{"formula": "a free-standing (-111) film of 5 cation layers cut from monoclinic (P21/c) HfO2", "case": "with 4 H2O taken up on each face per 44 Å² cell", "xc": "r2SCAN+rVV10", "remark": "not checked against measurements; some molecules are loosely bound and turn easily; sensitive to the arrangement of H", "spacing between cation layers 1 and 2 (counted from the face with the higher vacuum level) [Å]": 3.128, "spacing between cation layers 2 and 3 (counted from the face with the higher vacuum level) [Å]": 3.138, "spacing between cation layers 3 and 4 (counted from the face with the higher vacuum level) [Å]": 3.140, "spacing between cation layers 4 and 5 (counted from the face with the higher vacuum level) [Å]": 3.133}
{"formula": "α-cristobalite SiO2(101) surface with 4.9 single silanol groups per nm²", "case": "gain peak (mostly the O-H stretch of hydrogen-bonded OH bonded to Si; the higher in wavenumber of 2 such) in the infrared difference spectrum (after less before, reacting groups only, field normal to the surface, 20 cm-1 line width) of the step O-SiH3* + H2O → O-SiH2(OH)* + H2 (earlier: SiH3(NiPr2) binds at O-H and loses NiPr2 as HNiPr2), 1.6 nm² per periodic cell", "xc": "r2SCAN+rVV10", "remark": "not checked against measurements; the product may have lower forms", "infrared intensity gained (per cell, as that of one line of the same height) [km/mol]": 66}
{"formula": "cubic boron nitride", "sg": "F-43m, cubic", "case": "Y on the B site (Y_B)", "xc": "DFT-r2SCAN", "distance from the Y atom to its nearest neighbour, N (charge +1) [Å]": 1.95, "displacement of the Y atom from the lattice site (charge +1) [Å]": 0.14}
{"formula": "gas-phase reaction Hf(CH3)2Cp2 + cyclo[OSiH2OSiH2OSiH2] → Hf(OSiH2OSiH2OSiH2(cyclo[CHCHCHCHCH]))(CH3)2Cp", "case": "second reactant: a molecular model of a siloxane ring of three Si; surface modeled: silica", "xc": "ωB97X-D3(BJ)", "Hirshfeld charge on the Hf in the product [e]": 0.68, "Hirshfeld charge on the Si at the reaction site in the product [e]": 0.42}
{"formula": "substitutional N on the O site in amorphous In-Zn-O (In:Zn = 1:1)", "case": "in place of an O atom that was bonded to four In atoms at 2.08, 2.09, 2.26 and 2.33 Å", "xc": "DFT-HSE06", "remark": "a learned potential made the glass; not checked against measurements, and a related check on crystals missed; a single hole may be bound too weakly; one site in one model", "transition level below conduction band (+1/0) [eV]": 0.64, "transition level above valence band (+1/0) [eV]": 1.29}
{"formula": "β-Si3N4(0001) with 6.0 OH/nm² and 6.0 NH/nm²", "case": "tetrakis(dimethylamido)molybdenum adsorbed, in-plane cell area 1.50 nm²", "xc": "transition-state theory on HSE06-D3(BJ)//r2SCAN+rVV10", "remark": "not checked against measurements; the slab has a lower form", "Arrhenius activation energy of molecular desorption (250 °C) [eV]": 0.88, "log10 of the rate constant of molecular desorption in s⁻¹ (150 °C)": 7.3, "log10 of the rate constant of molecular desorption in s⁻¹ (250 °C)": 9.4, "log10 of the rate constant of molecular desorption in s⁻¹ (350 °C)": 10.7, "log10 of the rate constant of molecular desorption in s⁻¹ (450 °C)": 11.7}
{"formula": "gaseous isocyanic acid (HNCO)", "case": "N atom (bonded to H and C), in the isolated-molecule limit", "xc": "RPBE ΔSCF on r2SCAN+rVV10 geometries", "core-level N 1s binding energy (from the vacuum level, calibrated to one measured line) [eV]": 406.30, "core-level N 1s binding-energy shift (relative to N bonded to 3 H in gaseous NH3) [eV]": 0.78}
{"formula": "an isolated pair of neutral K and Nb atoms", "case": "lowest electronic state found, relative to the separate atoms", "xc": "scalar-relativistic LDA", "remark": "not checked against measurements", "interaction energy (2 Å apart) [eV]": 1.225, "interaction energy (2.2 Å apart) [eV]": 0.128, "interaction energy (2.4 Å apart) [eV]": -0.517, "interaction energy (2.6 Å apart) [eV]": -0.822}
{"formula": "wz-AlN with a cation-site La concentration of 8.33%", "case": "(0001) film, equibiaxial strain +2%, one SQS realization, cell contents Al44La4N48", "xc": "DFT (LDA)", "remark": "the same calculation in r2SCAN+rVV10 missed its lab check", "electromechanical coupling kt² [%]": 13.0}
{"formula": "Os", "sg": "P63/mmc", "case": "slip by 1/3[-12-10] on (10-10)", "xc": "PBEsol on r2SCAN geometries", "remark": "not checked against measurements", "unstable stacking fault energy (relaxed only along the normal) [mJ/m²]": 1599}
{"formula": "single Ge-for-Ta substitution 0.6 Å deep in the N-terminated ε-TaN(10-11) slab", "case": "Ge moves off-site on relaxation", "xc": "r2SCAN+rVV10 on rescaled rev-vdW-DF2 geometries", "remark": "the same calculation in rev-vdW-DF2 missed its lab check on pure metals; reference state: metastable, as a structure with a displaced host atom lies lower", "segregation energy (from the like site 3.7 Å deep, negative if this site is favored) [eV]": -4.28}
{"formula": "Rh(cyclo[CCHCHCHCH])(CO)2* → Rh(CO)2* + cyclo[CCHCHCHCH]* on the Al/Rh-terminated RhAl(110) surface", "xc": "harmonic transition-state theory on r2SCAN+rVV10//rev-vdW-DF2", "remark": "the same calculation in rev-vdW-DF2 missed its lab check on barriers; the barrier may be too low, as DFT didn't follow the whole path", "log10 of the forward rate constant in s⁻¹ (200 °C)": -1.4, "log10 of the forward rate constant in s⁻¹ (300 °C)": 1.3, "log10 of the forward rate constant in s⁻¹ (400 °C)": 3.2, "log10 of the backward rate constant in s⁻¹ (300 °C, per site at unit coverages)": 3.4}
{"formula": "gas-phase dissociation ZrCp(OH)⁺ → ZrCp + OH⁺", "xc": "ωB97M-V//ωB97X-D3(BJ)", "remark": "not checked against measurements; a ground state's spin is unsure", "dissociation energy at 0 K [eV]": 13.01}
{"formula": "perovskite SrZrO3", "case": "(110) film at -2% biaxial strain, space group Pnma, pseudocubic axes a ≤ b, single domain at 0 K and fixed strain", "xc": "r2SCAN+rVV10 with its own Born charges and ε∞", "remark": "not checked against measurements", "static permittivity along a": 29.9, "static permittivity along b": 29.9, "static permittivity along c": 25.2}
{"formula": "missing O atom at the (010) 180° domain wall of ferroelectric orthorhombic Hf0.5Zr0.5O2 (space group Pca2₁)", "case": "tetragonal distortion in antiphase across a Pbca-like boundary, polar layers not offset, cation planes alternating along the c axis, net charge +2, defect at nonpolar parent coordinates (0.25, 0.75, 0.25), O site of coordination number 3, 53 Å² of boundary per defect, boundary motion with O traversing the cation plane", "xc": "PBEsol on r2SCAN+rVV10 geometries", "remark": "not checked against measurements; uncorrected for its images' field, which can attract the wall", "barrier for the wall to step through the defect (easier direction) [eV]": 0.900, "barrier for the wall to step through the defect (harder direction) [eV]": 1.017, "highest overall climb for the wall to pass the defect (easier direction) [eV]": 1.054, "highest overall climb for the wall to pass the defect (harder direction) [eV]": 1.055}
{"formula": "B at the coincidence interface of Cu(111) with bcc Ta(110)", "case": "most stable site, one solute atom per 0.78 nm², matched at 14:10 surface cells, rotated by 10.2°, Ta strained by 3.1% and -2.7%", "xc": "DFT-r2SCAN", "remark": "an idealized interface, with no sites tried inside the Ta", "shortest B-Cu distance from the solute [Å]": 2.01, "shortest B-Ta distance from the solute [Å]": 2.19, "Bader charge of the B solute [e]": -1.09, "Voronoi volume of the B solute [Å³]": 9.6}
{"formula": "an isolated pair of neutral Kr and Os atoms", "case": "lowest electronic state found, head-on collision, by centre-of-mass energy", "xc": "scalar-relativistic LDA", "remark": "not checked against measurements; lacks spin-orbit coupling, which matters here", "distance of closest approach (at 1 eV) [Å]": 2.108, "distance of closest approach (at 3 eV) [Å]": 1.919, "distance of closest approach (at 10 eV) [Å]": 1.685, "distance of closest approach (at 30 eV) [Å]": 1.443, "distance of closest approach (at 100 eV) [Å]": 1.173}
{"formula": "neutral Ru atom interacting with a neutral Cd atom in vacuum", "case": "minimum-energy electronic state among those found", "xc": "scalar-relativistic r2SCAN", "highest occupied orbital energy (2.4 Å apart) [eV]": -4.21, "highest occupied orbital energy (2.6 Å apart) [eV]": -4.30}
{"formula": "clean Ir(111)", "case": "reaction Ru(tmm)(CO)3 → Ru(tmm)(CO)2* + CO* (Ru(tmm)(CO)3 = tricarbonyl(trimethylenemethane)ruthenium), supercell area 1.02 nm², p_gas = 10 Pa", "xc": "transition-state theory on rev-vdW-DF2//r2SCAN+rVV10", "remark": "this method missed its lab check on sticking probabilities; the adsorbed molecule has a nearly broken bond", "log10 of the net rate per site in s⁻¹, ignoring competing reactions (150 °C)": 4.2, "log10 of the net rate per site in s⁻¹, ignoring competing reactions (250 °C)": 4.2, "log10 of the net rate per site in s⁻¹, ignoring competing reactions (350 °C)": 4.0, "log10 of the net rate per site in s⁻¹, ignoring competing reactions (450 °C)": 3.8}
{"formula": "neutral As atom interacting with a neutral Sr atom in vacuum", "case": "lowest-lying state found, central collision (b = 0), energy in the centre-of-mass frame", "xc": "scalar-relativistic LDA", "remark": "not checked against measurements", "distance of closest approach (at 1000 eV) [Å]": 0.616, "distance of closest approach (at 3000 eV) [Å]": 0.433}
{"formula": "atomic H adsorbed on Ru(0001) precovered with 2.9 tmm per nm²", "case": "1.02 nm² cell, tmm: trimethylenemethane", "xc": "optB88-vdW//rev-vdW-DF2", "remark": "the same calculation in rev-vdW-DF2 missed its lab check on clean surfaces", "formation energy (against H2(g)) [eV]": -0.35, "change in adsorption energy from the clean surface (positive if weaker) [eV]": 0.20}
{"formula": "amorphous InGaZnO4", "case": "Ga atom (bonded to 6 O; 3.02 Å from the defect) at interstitial H (charge -1; as H on metal; nearest metals Ga at 1.6 Å, Ga at 2.6 Å, In at 2.7 Å, Zn at 2.9 Å and Ga at 3.0 Å)", "xc": "DFT-r2SCAN", "remark": "not checked against measurements; a learned potential made the glass; usually not the lowest form at this charge; without the cell's charged background, about 0.2 eV higher per unit of positive charge; with the core hole its sign may differ", "initial-state Ga 1s binding-energy shift (relative to its element's mean in the defect-free film) [eV]": 0.16, "initial-state Ga 1s binding-energy shift (relative to the same atom without the defect) [eV]": 0.01}
{"formula": "alpha-arsenic telluride", "case": "interstitial Ru atom (Ru_i)", "xc": "r2SCAN+rVV10", "remark": "this charge state isn't settled", "distance from the Ru atom to its nearest neighbour, As (charge -2) [Å]": 2.43}
{"formula": "Si(111), with one H on each top Si atom, after adsorbing 0.9 HF per nm²", "case": "1.15 nm² cell", "xc": "r2SCAN+rVV10", "remark": "a rebuilt layer, which a real surface needn't reach", "mean Bader charge before the modification (surface Si bonded to 1 F of the added atoms) [e]": -0.01, "mean Bader charge after the modification (surface Si bonded to 1 F of the added atoms) [e]": 0.83, "mean length of the intact back bonds to Si before the modification (surface Si bonded to 1 F of the added atoms) [Å]": 2.346, "mean length of the intact back bonds to Si after the modification (surface Si bonded to 1 F of the added atoms) [Å]": 2.383}
{"formula": "adsorbate-free α-Al2O3(0001)", "case": "ordered monolayer of the carboxylic acid C11H5F17O2 (R-COOH → RCOO* + H*, R = 1H,1H,2H,2H-perfluorodecyl, H* on a surface anion), 2.56 molecules/nm², 1 per cell", "xc": "rev-vdW-DF2", "remark": "this kind of calculation missed its lab check", "monolayer thickness (from the uncoated surface's top atom to the molecules', not counting H) [Å]": 10.9}
{"formula": "homogeneous gas reaction in which SiHCl3 and SiH2I2 swap ligands to yield SiHCl2I and SiH2ClI", "xc": "transition-state theory with Eckart tunneling on CCSD(T)//ωB97X-D3(BJ)", "remark": "not checked against measurements; its basis overbinds saddles with such heavy atoms, so the barrier is probably too low", "log10 of the rate constant in cm³ molecule⁻¹ s⁻¹ (100 °C, high-pressure limit)": -39.2, "log10 of the rate constant in cm³ molecule⁻¹ s⁻¹ (200 °C, high-pressure limit)": -34.1, "log10 of the rate constant in cm³ molecule⁻¹ s⁻¹ (300 °C, high-pressure limit)": -30.7, "log10 of the rate constant in cm³ molecule⁻¹ s⁻¹ (400 °C, high-pressure limit)": -28.3}
{"formula": "ScF3(100) surface at its five-coordinated site", "case": "reaction Sc(acac)2* + F* + Hacac(g) → Sc(acac)3* + HF(g) at a top Sc atom (originally bonded to 5 F), 1.62 nm² slab cell", "xc": "rev-vdW-DF2//r2SCAN+rVV10", "remark": "not checked against measurements; a state may be metastable; crowded by its periodic images; includes a rearrangement of the surface", "reaction energy of the ligand's uptake [eV]": 1.79}
{"formula": "neutral Rh atom interacting with a neutral W atom in vacuum", "case": "classical trajectories on the repulsive branch of the lowest potential curve found, at the stated c.m. energy", "xc": "scalar-relativistic r2SCAN", "remark": "not checked against measurements", "momentum-transfer cross section (at 100 eV) [Å²]": 4.75, "momentum-transfer cross section (at 300 eV) [Å²]": 3.25, "momentum-transfer cross section (at 1000 eV) [Å²]": 1.95, "momentum-transfer cross section (at 3000 eV) [Å²]": 1.11}
{"formula": "Ru at the Cu(111)‖3C-SiC(111) coincidence interface, SiC being Si-terminated", "case": "one solute per 0.72 nm² of interface, lattice-matched at 13:9 surface cells with a 13.9° twist, mismatch strain of -1.4% and -1.4% taken up by SiC", "xc": "DFT-PBEsol", "remark": "not checked against measurements; an idealized interface, with no sites tried inside the SiC", "segregation energy from a substitutional site in bulk Cu (negative if bound) (most stable site) [eV]": -0.99}
{"formula": "AsH3/C54-TiSi2(001), clean surface", "case": "molecular adsorption, coverage 0.64 nm⁻²", "xc": "optB88-vdW", "remark": "not checked against measurements; the thin slab distorts; the surface is metastable, as it has a lower form; at best metastable, as a reacted form is lower in r2SCAN+rVV10", "adsorption energy (negative if bound) [eV]": -0.93}
{"formula": "reactant complex of the gas-phase oxidative addition CuCp + NH3 → CuH(NH2)Cp", "case": "S = 0", "xc": "ωB97M-V//ωB97X-D3(BJ)", "remark": "not checked against measurements", "enthalpy at 298 K relative to the separated reactants [kJ/mol]": -129.8}
{"formula": "wurtzite AlN co-doped with Ca (8.33% of cation sites) and Ti (8.33% of cation sites)", "case": "(0001) film, equibiaxial strain -1%, one SQS realization, cell contents Al40Ca4Ti4N48", "xc": "HSE06 on r2SCAN+rVV10 geometries", "remark": "this method missed its lab check", "computed band gap (counting any defect levels) [eV]": 2.95}